{"formula": "monoclinic CdMg₂Te₃", "sg": "Cc, no. 9", "case": "Tb-for-Cd substitution (Tb_Cd), in the growth that favours it most", "xc": "r2SCAN+rVV10 with HSE06 band edges", "formation energy at the VBM for charge state +1 [eV]": -0.25, "formation energy at the VBM for charge state -1 [eV]": 4.41, "formation energy at the VBM for charge state -2 [eV]": 7.89}
{"formula": "rhombohedral perovskite LAO", "case": "Sr–vacancy complex (Sr_La–Va_La)", "xc": "HSE06 hybrid DFT", "remark": "Sr_La–v_La(-2) has rearranged away from the named sites; the host may rearrange around Sr_La–v_La(-2)", "μ_spin(q = -2) [μ_B]": 0}